Computed values

When the loss of one H atom from adsorbed CH3C(O)CHC(CH2)O to the Co(0001) surface, leaving CH2C(O)CHC(CH2)O* and H* is calculated with rev-vdW-DF2 (remark: not checked against measurements), the reaction energy for separately adsorbed reactants and products is -0.13 eV.
We ran r²SCAN+rVV10 on SiH2 adsorbed on the fluorinated m-HfO2(-111) surface with a surface F density of 18.3 nm⁻² (coverage 0.76 per nm², intact) (remark: not checked against measurements; the surface is metastable, as it has a lower form; a bond of the surface opens) and found that its ΔE_ads (negative means binding) is -1.31 eV.
We ran DFT-r2SCAN on an In atom (neighbours O at 2.03, 2.05, 2.17, 2.21, 2.32 and 2.47 Å; nearest metal In at 3.07 Å; 4.85 Å from the defect) at an O vacancy holding two H (charge +1; as H2; the missing O was bonded to 2 In, 1 Ga and 1 Zn; nearest metals Ga at 2.0 Å, Zn at 2.6 Å, In at 2.8 Å, In at 3.1 Å and In at 3.6 Å) in amorphous In-Ga-Zn oxide (In:Ga:Zn = 3:2:1) (remark: a learned potential made the glass; it may ionize in a larger cell; this form is never the stable one in HSE06) and found that its s-projected atomic spin population (PAW sphere) is 0.007 electrons, its l = 1 projected spin population in the atom's PAW augmentation sphere is 0.002 electrons and its d-projected spin population within the atomic PAW sphere is 0.001 electrons.
We ran r²SCAN+rVV10//rev-vdW-DF2 on the reaction H2* + Cl* → HCl* + H* on Rh(111) precovered with 6.0 I per nm² (1.01 nm² cell) (remark: the same calculation in rev-vdW-DF2 missed its lab check on clean surfaces' barriers; DFT didn't follow the whole path; the slab's lower magnetic state isn't used; it binds differently on the clean surface; the clean surface's value is doubtful) and found that its ETS(covered) − ETS(clean), both relative to the gas phase is 0.44 eV.
We ran transition-state theory on optB88-vdW//r²SCAN+rVV10 on the reaction [C2H3O2]* + Ru(tmm)(CO)3 → [C2H3O2]Ru(tmm)(CO)2* + CO (Ru(tmm)(CO)3 = tricarbonyl(trimethylenemethane)ruthenium) at a full inhibitor layer of acetic acid (bound by AcOH + OH* → C2H3O2* + H2O; 3.4 per nm²), less one molecule per cell, on amorphous SiO2 with 4.1 OH per nm² (1.45 nm² cell, gas at 10 Pa) (remark: not checked against measurements; an unconfirmed saddle; one patch of a glass that a learned potential made; the slab has a lower form; with estimated vibrations) and found that its log10(r_net / s⁻¹) per site at 150 °C, competing reactions neglected is -14.3, its log10(r_net / s⁻¹) per site at 250 °C, competing reactions neglected is -11.8 and its log10(r_net / s⁻¹) per site at 350 °C, competing reactions neglected is -10.1.
When the removal of one surface atom as AlH(g) on initially clean Al(110) after adsorption of 6.7 H atoms per nm² (0.90 nm² cell) is calculated with RPBE//r²SCAN+rVV10 (remark: not checked against measurements; a rebuilt layer, which a real surface needn't reach; an upper bound), the energy cost of removal at the easiest site found, with any ligands abstracted from the surface is 2.91 eV.
When a surface Mo atom (bonded to O, H and 10 Mo; 1.1 Å below the adsorbate-free surface's top heavy atom) beside intact adsorbed B2H6 on 0.5 ML O(3-fold hollow)/Mo(110)-(2×1) (coverage 0.89 per nm²) is calculated with PBEsol ΔSCF on r²SCAN+rVV10 geometries (remark: its lab check passed, but had no case like this; at best metastable, as a reacted form is lower), the binding energy of the Mo 3d5/2 photoemission line (zero at the Fermi level, calibrated using one measured line) is 228.01 eV and the Mo 3d5/2 core-level shift with respect to the substrate line is 0.11 eV.
When a surface Zr atom (bonded to 6 O, and to S of the adsorbate; 1.3 Å below the adsorbate-free surface's top heavy atom) beside reacted H2S (split into SH (on Zr) and H (on O)) on bare monoclinic ZrO2(-111) (coverage 0.75 per nm²) is calculated with HSE06 ΔSCF on r²SCAN+rVV10 geometries (remark: its lab check passed, but had no case like this; its calibration, in a metal, may not carry over; other products may be lower; less sure for a transition metal in a compound), the Zr 3d5/2 binding energy (referenced to the vacuum level of the adsorbate-free surface, calibrated to one measured line) is 186.57 eV.
We ran r²SCAN-D4//PBE0-D3(BJ) on the gas-phase reaction CoI2 + SiH4 → CoHI + SiH3I (remark: not checked against measurements; spin-orbit coupling is treated only roughly) and found that its reaction enthalpy at 298 K is 117.8 kJ mol⁻¹.
We ran RPBE on rescaled r²SCAN geometries on the Si-N pair (Si on Cu's site and interstitial N) in Cu [Fm-3m] (108-site supercell, 3.30 Å apart, sharing 3 host neighbours, N beside 6 Cu) (remark: not checked against measurements) and found that its Eb (positive if bound) is -0.084 eV.
We ran DFT-r2SCAN on H_i in a-In-Ga-Zn-O (In:Ga:Zn = 2:1:2) (161-atom sample no. 3, Fermi level at the conduction band minimum, against ½H2) (remark: a learned potential made the glass; not checked against measurements) and found that its minimum formation energy among the sites for charge +1 is -1.27 eV and its energy of formation at the most favourable site (charge -1, only the hydride included at -1) is 1.14 eV.
We ran transition-state theory with Eckart tunneling on r²SCAN-D4//ωB97X-D3(BJ) on the gas-phase reaction CH3CH2OH + SiCl(OSiH3)3 → HCl + Si(OSiH3)3(OCH2CH3) (second reactant: a molecular model of a chloride; surface modeled: silica) (remark: not checked against measurements) and found that its log₁₀[k∞(100 °C)/(cm³ molec⁻¹ s⁻¹)] is -24.0, its log₁₀[k∞(200 °C)/(cm³ molec⁻¹ s⁻¹)] is -22.5, its log₁₀[k∞(300 °C)/(cm³ molec⁻¹ s⁻¹)] is -21.4 and its log₁₀[k∞(400 °C)/(cm³ molec⁻¹ s⁻¹)] is -20.6.
When orthorhombic Mo2NiB2 (r2SCAN structure, axes a < b < c) is calculated with r²SCAN + spin-orbit coupling, the ballistic conductance per unit area across the (001) plane is 0.406 ×10¹⁵ S/m², the ballistic conductance per unit area across the (100) plane is 0.401 ×10¹⁵ S/m², the ballistic conductance per unit area across the (010) plane is 0.435 ×10¹⁵ S/m², the ballistic conductance per unit area across the (110) plane is 0.426 ×10¹⁵ S/m², the ballistic conductance per unit area across the (101) plane is 0.397 ×10¹⁵ S/m² and the ballistic conductance per unit area across the (011) plane is 0.433 ×10¹⁵ S/m².
We ran binary-encounter-Bethe (BEB) theory on Hartree-Fock orbitals with an ωB97M-V threshold on gaseous Ni(OH)(Me-amd) (name: (N,N'-dimethylacetamidinato)(hydroxo)nickel) (remark: not checked against measurements; Hartree-Fock's electronic state may differ from DFT's) and found that its peak value of the total electron ionisation cross-section Q_ion is 17.9 Å² and its electron energy at the ionization cross section maximum is 86 eV.
When a surface Ta atom (bonded to 6 N; 2.9 Å below the surface's top heavy atom; one of 12 alike) of bare θ-TaN(0001), ending in Ta is calculated with r²SCAN ΔSCF on r²SCAN+rVV10 geometries (remark: its lab check passed, but had no case like this), the Ta 4f7/2 core-level shift with respect to the substrate line is -0.23 eV, the Ta 4f7/2 core-level shift excluding final-state screening, relative to the same line of the substrate is -0.16 eV and the Ta 4f7/2 final-state shift vs. the substrate line is -0.07 eV.
When C in an interstitial position paired with Sb on a lattice site (C_{i}–Sb_{Si}) in diamond cubic Si [Fd-3m] (charge -1, Cs symmetry, local vibrational mode: the highest of 3) is calculated with DFT-r2SCAN, the harmonic wavenumber is 1021 cm-1, the harmonic mode frequency ω (64-site supercell, Brillouin zone sampled at one point) is 1050 cm-1 and the harmonic frequency with ¹³C substituted for ¹²C at the defect C atom is 988 cm-1.